Ti6CrMnIr4 (Amm2) / HSEsol / density of states within about 0.4 eV of the Fermi energy 0.264 states/eV per atom
tetragonal intermetallic MnNi2Zn (P4/mmm, no. 123), point defect Ni_{Mn}×, 32 atoms/cell / r2SCAN+rVV10 / density of states within about 0.4 eV of the Fermi energy 0.388 states/eV per atom / spin polarisation in the vicinity of the Fermi level -18.23 % / net spin magnetisation per cell 36.16 μB / largest local spin magnetic moment μ_spin 3.791 μB
Pd9NiIn2 (P4/mmm), Cu substituting for Pd (site 3 of 4), 1 in 18 / HISS / density of states within about 0.4 eV of the Fermi energy 0.347 states/eV per atom
hexagonal intermetallic Au2Zn3Sn2 (P6_3/mmc, no. 194), point defect Ga_{Au} (11-fold site), site fraction 1/12 / HSE03 / density of states within about 0.4 eV of the Fermi energy 0.299 states/eV per atom
tetragonal HfNbCN (P4mm, no. 99), point defect P_{N} (site 1 of 4), 25% P-doped / r2SCAN+D3(BJ)-ATM / density of states within about 0.4 eV of the Fermi energy 0.325 states/eV per atom
Li2MnZrSe4 (P2/m), neutral Zr-on-Li antisite (site 1 of 2), 32-atom cell / HSE (remark: not the ground state) / density of states within about 0.4 eV of the Fermi energy 0.122 states/eV per atom / spin polarisation in the vicinity of the Fermi level -50.46 % / net spin magnetisation per cell 18.99 μB / largest local spin magnetic moment μ_spin 4.577 μB
hexagonal Ti4AuInC2 (titanium gold indium carbide) (P-6m2, no. 187) / rev-vdW-DF2 / density of states within about 0.4 eV of the Fermi energy 0.618 states/eV per atom
Ba2NiBiO6 (Fm-3m), Mn substituting for Ni, 1 in 4 / OFR2 / density of states within about 0.4 eV of the Fermi energy 0.310 states/eV per atom / spin polarisation in the vicinity of the Fermi level 8.48 % / net spin magnetisation per cell 3.139 μB / largest local spin magnetic moment μ_spin 2.755 μB
Sc2Pd2Sn (P4/mbm) / HSE / density of states within about 0.4 eV of the Fermi energy 0.383 states/eV per atom
tetragonal intermetallic YZr2Ga9 (P4/mmm, no. 123), point defect Ti_{Zr}, site fraction 1/4 / r²SCAN / density of states within about 0.4 eV of the Fermi energy 0.379 states/eV per atom
orthorhombic intermetallic Fe4Co2Pt5Ni5 (Amm2, no. 38), point defect Ga_{Pt} (next to 2 Co, 4 Fe, 2 Ni and 4 Pt), site fraction 1/10 / r²SCAN / density of states within about 0.4 eV of the Fermi energy 0.559 states/eV per atom / spin polarisation in the vicinity of the Fermi level -47.15 % / net spin magnetisation per cell 43.08 μB / largest local spin magnetic moment μ_spin 3.335 μB
CaNb3O8 (P1) / HSE / density of states within about 0.4 eV of the Fermi energy 0.198 states/eV per atom
monoclinic intermetallic Nb5W2Mo5 (C2/m, no. 12), point defect v_{Nb}× (next to 6 Mo, 6 Nb and 2 W), 36 atoms/cell / GGA-PBEsol / density of states within about 0.4 eV of the Fermi energy 0.695 states/eV per atom
trigonal Ba2CaRuFe2O9 (P-3m1, no. 164) / r2SCAN+rVV10 / density of states within about 0.4 eV of the Fermi energy 0.175 states/eV per atom / spin polarisation in the vicinity of the Fermi level 13.31 % / largest local spin magnetic moment μ_spin 3.578 μB
hexagonal intermetallic SrMg9Ag2 (P6/mmm, no. 191), point defect Cu_{Ag}, site fraction 1/12 / BEEF-vdW / density of states within about 0.4 eV of the Fermi energy 0.419 states/eV per atom
hexagonal TaV3Te8 (tantalum vanadium telluride) (P-6m2, no. 187) / HSE06+D3(BJ) / density of states within about 0.4 eV of the Fermi energy 0.287 states/eV per atom / spin polarisation in the vicinity of the Fermi level 27.07 % / largest local spin magnetic moment μ_spin 1.583 μB